DFT results

Within r²SCAN, a Vac(O)-Vac(O) pair in monoclinic ZrO2 (O site (4 × Zr, 2.15–2.27 Å), q = 0) (remark: the vacancy's electrons may be shared out unevenly) is found to have an average Bader charge of 2 Zr atoms 1.8 Å from the defect center of 1.90 e, an average Bader charge of 2 O atoms 2.4 Å from the defect center of -1.33 e, an average Bader charge of 2 O atoms 2.8 Å from the defect center of -1.38 e, an average Bader charge of 2 Zr atoms 3.0 Å from the defect center of 2.43 e, an average Bader charge of 2 O atoms 3.0 Å from the defect center of -1.37 e and a Bader effective charge of an individual Zr atom at a distance of 3.3 Å from the defect center of 2.40 e.